Computed values

DySBr (space group Pmmn)
functional: HSE06+D3(BJ)
total magnetic moment per atom: 1.7 μ_B/atom